Simulation summary

crystal, symmetry, system, theory, remark, result
non-crystalline Ga-Zn oxide of metal composition Ga:Zn = 5:1, -, "O atom (bonded to 2 Ga and 1 Zn; 3.01 Å from the defect) at an O vacancy holding one H (charge +1; as H on metal; the missing O was bonded to 3 Ga; nearest metals Ga at 1.7 Å, Ga at 2.3 Å, Ga at 2.5 Å, Ga at 2.9 Å and Ga at 3.3 Å)", r2SCAN meta-GGA, "not checked against measurements; a learned potential made the glass; without the cell's charged background, about 0.2 eV higher per unit of positive charge; with the core hole its sign may differ", initial-state contribution to the O 1s binding energy shift from the average over O atoms in the defect-free film 0.19 eV; defect-induced initial-state shift in the O 1s binding energy of the same atom 0.09 eV
"GaSb:Zn (F-43m, N_Zn = 2.7×10²⁰ cm⁻³, 1.56% of Ga sites)", -, "periodic array of neutral dopants, at the undoped r2SCAN+rVV10 lattice, site symmetry -43m", r2SCAN meta-GGA, not checked against measurements, mean bond distance between the zinc atom and its first neighbours 2.599 Å; Zn offset from the regular lattice position 0.00 Å; average nearest-neighbor distance of the replaced atom in the undoped crystal 2.643 Å
aqueous Hf–N bond scission via acid hydrolysis with H3O⁺ in a Hf(OH)3-NH2 cluster representing the oxidized surface of hafnium nitride, -, "3 further explicit waters, etchant at 1 mol/L, hydrolysis", r2SCAN-D4/SMD//B3LYP-D4, "this method missed its lab check; the change with temperature is unreliable; the metal has fewer neighbors than in many solids, so may react far more easily than its film; the metal may hold too few waters; ωB97M-V's barriers on metals are below measured ones", log10 of the Eyring rate constant per bond (s⁻¹) at 80 °C and 1 M etchant 6.4; log10 of the Eyring rate constant per bond (s⁻¹) at 160 °C and 1 M etchant 7.6
MgO, Fm-3m, "Al on Mg's site next to a vacancy of Mg, charge 0, spin 1/2, about Cs symmetry, nucleus: Mg with 6 O at 2.00 to 2.22 Å, 2.22 Å from the atom with the most spin", PBEsol on HSE06 geometries, "HSE06, which gave the structure, may spread the hole too far; its structure isn't quite that of the measured centre", ²⁵Mg nuclear quadrupole coupling constant 2.17 MHz; Voronoi spin population of the atom 0.006 electrons
4H-silicon carbide, -, "Li dopant on a C site, 4H polytype, quasi-cubic (k) C site, charge +1, Li relaxed off the site, like an interstitial beside a vacancy", HSE06 hybrid DFT, "from a small supercell, whose images affect the defect strongly", on-site force constant of Li along the softest direction 8.2 eV/Å²; on-site force constant of Li along the intermediate principal axis 14.1 eV/Å²; maximum principal value of the onsite force-constant tensor Φ_ii of the lithium atom 14.9 eV/Å²
non-crystalline In-Zn oxide of metal composition In:Zn = 5:1, -, "O atom (bonded to 4 In; 1.79 Å from the defect) at an O vacancy (charge +2; the missing O was bonded to 3 In; nearest metals In at 2.1 Å, In at 2.1 Å, In at 2.7 Å, Zn at 3.0 Å and In at 3.8 Å)", r2SCAN meta-GGA, such values missed their lab check; a learned potential made the glass, ¹⁷O quadrupolar coupling constant C_Q 3.98 MHz; asymmetry η_Q of the quadrupole coupling tensor 0.63
non-crystalline In-Ga oxide of metal composition In:Ga = 1:2, -, "O atom (bonded to 2 In and 2 Ga; 2.83 Å from the defect) at interstitial H (charge +1; as a hydroxyl; nearest metals In at 2.5 Å, In at 2.5 Å, In at 2.7 Å, Ga at 2.7 Å and Ga at 2.7 Å)", LAK on r2SCAN geometries, such values missed their lab check; a learned potential made the glass, ¹⁷O quadrupolar coupling constant C_Q 2.84 MHz
hafnia, No. 29, "pair made of a C dopant on an O site and a Mg dopant on a Hf site, charge +4, at a 4-fold site of O, C1 symmetry", r2SCAN meta-GGA, -, ⟨d(C–O)⟩ over 3 O neighbors of the defect C 1.289 Å; ⟨d(Mg–O)⟩ over 3 O neighbors of the defect Mg 1.912 Å; total spin magnetic moment 0 μ_B